* zinc-blende SiC, P(Si)–H(i) pair, 3C polytype, charge +1, spin 1/2, about C3v symmetry, nucleus: C with 4 Si at 1.86 to 1.89 Å, 4.37 Å from the atom with the most spin, mean of 3 alike: PBEsol on HSE06 geometries (remark: this charge is never the stable one) isotropic HFCC for ¹³C 24.9 MHz, ¹³C anisotropic hyperfine parameter b (A∥ = a + 2b) 1.51 MHz, net unpaired spin inside the atomic Voronoi polyhedron 0.018 electrons
* diamond (C), point defect Ni(C), charge +1, spin 1/2, about C2v symmetry, nucleus: C with 3 C at 1.51 to 1.52 Å and 1 Ni at 1.78 Å, 1.78 Å from the atom with the most spin, mean of 2 alike: PBEsol on HSE06 geometries isotropic HFCC for ¹³C -4.47 MHz, ¹³C anisotropic hyperfine parameter b (A∥ = a + 2b) -0.22 MHz, net unpaired spin inside the atomic Voronoi polyhedron 0.004 electrons
* α-Al2O3 [R-3c, no. 167], C(O)–Ga(Al) pair, charge 0, spin 1, about C1 symmetry, nucleus: C with 1 Ga at 1.90 Å and 3 Al at 1.94 to 2.13 Å, part of the defect and with the most spin: DD-PBE0 on HSE06 geometries isotropic HFCC for ¹³C 25.2 MHz, ¹³C anisotropic hyperfine parameter b (A∥ = a + 2b) -35.1 MHz, net unpaired spin inside the atomic Voronoi polyhedron 1.443 electrons
* α-quartz SiO2 [P3_221, no. 154], C(O)–K(i) pair, charge +1, spin 1, about C1 symmetry, nucleus: C with 2 Si at 1.82 Å and 1 K at 2.75 Å, part of the defect and with the most spin: PBEsol on HSE06 geometries isotropic HFCC for ¹³C 83.2 MHz, ¹³C anisotropic hyperfine parameter b (A∥ = a + 2b) -35.2 MHz, net unpaired spin inside the atomic Voronoi polyhedron 1.616 electrons